First-principles data

According to HSE06, holes in HoIrSi3 in I4mm has a thermoelectric power at 600 K and a carrier density of 1e+18 cm⁻³ of 3 uV/K, a thermoelectric power at 600 K and a carrier density of 1e+19 cm⁻³ of 3 uV/K, a thermoelectric power at 600 K and a carrier density of 1e+20 cm⁻³ of 3 uV/K and a thermoelectric power at 600 K and a carrier density of 1e+21 cm⁻³ of 2 uV/K.
At the r2SCAN and r2SCAN+rVV10 level, MgCd3S4 in P-43m (remark: signs depend on the cell's orientation) shows an ionic contribution to the clamped EO tensor element r41 of -0.87 pm/V.